DFT results

Calculations on MgScCu2 (Immm) with r2SCAN yield a DOS within ~0.4 eV of EF of 0.596 states/eV per atom. Calculations on NbVRu (Cm) with LDA yield a DOS within ~0.4 eV of EF of 0.937 states/eV per atom. With LDA (VWN), we obtain for Cu10SnGe (C2/m, No. 12) (at 6 gigapascals) a DOS within ~0.4 eV of EF of 0.281 states/eV per atom. Calculations on BaSrCaFeO5 (Imm2, No. 44) with PBEsol+SOC yield a DOS within ~0.4 eV of EF of 0.347 states/eV per atom and a maximum absolute m_orb over all atomic sites of 0.087 Bohr magnetons. Calculations on ZrNbMoN3 (P-3m1, No. 164) with r²SCAN+rVV10 yield a DOS within ~0.4 eV of EF of 0.400 states/eV per atom. With HSE06, we obtain for Co3InC (Pm-3m, No. 221) (remark: doubtful: the cells may be in different spin or electronic states, so their differences needn't come from the stated change) a DOS within ~0.4 eV of EF of 0.355 states/eV per atom and a largest normal-mode wavenumber at the simulation cell's Brillouin-zone center of 709.0 cm^-1. With mBEEF, we obtain for La3TlIn (Imm2, No. 44) a DOS within ~0.4 eV of EF of 0.899 states/eV per atom. With r²SCAN+SOC, we obtain for Ti2VC2Si (P3m1, No. 156) a DOS within ~0.4 eV of EF of 0.341 states/eV per atom. Calculations on silicon monoselenide (SiSe) (P-1, No. 2) with r²SCAN+D3(BJ) yield a DOS within ~0.4 eV of EF of 0.050 states/eV per atom. With r2SCAN, we obtain for NbV2 (Fd-3m, No. 227) a DOS within ~0.4 eV of EF of 1.313 states/eV per atom. With HSE06, we obtain for Cu4AlGaS6 (Cm) (+2.4% biaxial strain in the (001) plane, other dimensions held) a DOS within ~0.4 eV of EF of 0.400 states/eV per atom, an energy relative to the unstrained structure of 10.92 meV atom⁻¹ and a mean in-plane stress (negative in compression) of 3.669 GPa. Calculations on Sc2InN (C2/m, No. 12) with SOGGA11 yield a DOS within ~0.4 eV of EF of 0.556 states/eV per atom. Calculations on Hf2WAu (Cmmm, No. 65) with r2SCAN yield a DOS within ~0.4 eV of EF of 0.726 states/eV per atom and a largest normal-mode wavenumber at the simulation cell's Brillouin-zone center of 167.4 cm^-1. With HISS, we obtain for Hf3C (Immm, No. 71) a DOS within ~0.4 eV of EF of 0.509 states/eV per atom and a largest normal-mode wavenumber at the simulation cell's Brillouin-zone center of 633.6 cm^-1. Calculations on TaWV2S8 (Pmm2, No. 25) (ε_biax = +1.6% in the (010) plane) with TM yield a DOS within ~0.4 eV of EF of 0.416 states/eV per atom, a spin polarisation near the Fermi level of -15.26 % and a maximum local spin moment of 1.140 Bohr magnetons. With LDA, we obtain for CaIn4Bi2 (C2/m, No. 12) a DOS within ~0.4 eV of EF of 0.468 states/eV per atom.